Computed values

Q: What does HSE06 hybrid DFT give for KNaHOCl (Pm) (remark: doubtful)?
A: The directional harmonic mean hole mass ⟨1/mh*⟩⁻¹ is 2.775 m0.

Task: estimate the r2SCAN meta-GGA result for Fe6AlGaSi4 (I4/mmm) (+3% strain along [001], no Poisson relaxation).
Answer: D(E) averaged from about 0.4 eV below to about 0.4 eV above EF 0.587 states/eV per atom, E_strain 11.49 meV per atom and σ (uniaxial, tension positive) 11.16 GPa

Task: estimate the DFT-LDA result for Ga2Al2AsSb3 (P3m1) (-1% biaxial strain in the (11-20) plane).
Answer: mean atomic volume 26.3 Å3/atom

Task: estimate the PET-OMat-S (machine-learned potential) result for Ba2Mg2Bi2O (P63/mmc).
Answer: mean atomic volume 30.7 Å3/atom

Task: estimate the DFT (PBEsol) result for GaAl3As3Sb (Cm).
Answer: lowest ω_opt(Γ) (< 0 if imaginary) 54.05 cm⁻¹

Q: What does r2SCAN meta-GGA give for Rb2HgGeSe4 (I-42m) (under biaxial strain of -1% in the (100) plane)?
A: The unit-cell edge length c is 6.923 Å, the theoretical density is 5.305 g/cc, the average nearest-neighbour interatomic distance is 2.693 Å, the smallest first-neighbour distance of mercury is 2.714 Å, the longest Hg–neighbour distance in the first coordination sphere is 2.714 Å and the out-of-plane strain ε⊥ for the (100) orientation is 0.600 %.

Q: What does DFT (PBEsol) give for Ti3TaGa2N2 (P3m1)?
A: The bulk modulus B0 is 184 GPa.

Q: What does PET-MAD-S 1.6 (machine-learned potential) give for TiRh7 (Fm-3m)?
A: The lowest ω_opt(Γ) (< 0 if imaginary) is 104.2 cm⁻¹.

Q: What does HSE06 hybrid DFT give for BaMn2Pb2 (Fmmm)?
A: The mean atomic volume is 29.5 Å3/atom.

Q: What does HSE06 hybrid DFT give for NaLiMgSe2 (P3m1)?
A: The computed band gap is 3.13 eV.

Task: estimate the DFT (PBEsol) result for YAgSn2S4 (P2/m) (+2% strain along [001], no Poisson relaxation).
Answer: lowest ω_opt(Γ) (< 0 if imaginary) -41.37 cm⁻¹

Q: What does GFN1-xTB (tight binding) give for hcp Ag (P63/mmc) (+1% biaxial strain in the (11-20) plane) (remark: without LO-TO splitting)?
A: The highest optical phonon frequency at Γ is 152 cm⁻¹.

Q: What does DFT-LDA give for RuTi (R-3m)?
A: The D(E) averaged from about 0.4 eV below to about 0.4 eV above EF is 0.300 states/eV per atom.

Q: What does DFT (PBEsol) give for Y6Zn3Al2Ga (Immm)?
A: The longitudinal sound velocity vl (polycrystalline) is 4.865 km s⁻¹, the polycrystalline shear wave velocity is 2.820 km s⁻¹ and the Debye temperature (elastic) is 331.5 K.

Task: estimate the PBEsol+DMFT result for ZnNi2AuN (P4/mmm) (constrained to the MgNi2AuN lattice).
Answer: largest paramagnetic-state d-shell local moment at long times 0.101 Bohr magnetons, largest instantaneous d-shell moment m_inst 1.034 Bohr magnetons and mass enhancement factor 1.424

Task: estimate the r2SCAN meta-GGA result for 3R-AgGaO2 (at 2.5 GPa).
Answer: volume change -1.519 %

Task: estimate the HSE06 hybrid DFT result for Ag2InGaTe4 (I-4) (at 8 GPa) (remark: without LO-TO splitting).
Answer: highest optical phonon frequency at Γ 241 cm⁻¹

Q: What does r2SCAN+D3(BJ) give for Cu2SbPS8 (C2)?
A: The average bond length from P to its 4 closest atoms is 2.036 Å and the average bond length from Sb to its 4 closest atoms is 2.351 Å.

Q: What does r2SCAN50 give for In3P2As (Pmm2)?
A: The computed Eg^dir is 3.210 eV.

Q: What does DD-r2SCANH give for ordered InSe0.5S0.5 (Cm) (uniaxially strained by +1% along [010])?
A: The computed band gap is 1.91 eV.

Task: estimate the r2SCAN meta-GGA result for BaAu2Ge2 (I4/mmm).
Answer: mean atomic volume 22.9 Å3/atom

Q: What does r2SCAN meta-GGA give for LuGe2NbO8 (I-4)?
A: The computed band gap is 3.25 eV.

Q: What does DFT (PBEsol) give for Ca3Se2Te (P-3m1) (at 2 GPa)?
A: The lowest ω_opt(Γ) (< 0 if imaginary) is 88.54 cm⁻¹, the average lattice thermal conductivity at 300 K is 8.287 W m-1 K-1, the κL perpendicular to c at 300 K is 8.060 W m-1 K-1, the κL along the c axis at 300 K is 8.741 W m-1 K-1 and the isotropic average of the lattice thermal conductivity tensor at 300 K in the absence of isotopic disorder is 8.691 W m-1 K-1.

Q: What does r2SCAN meta-GGA give for Rb2Hg2TeSe (C2/m)?
A: The conduction-band effective mass is 0.36 m0.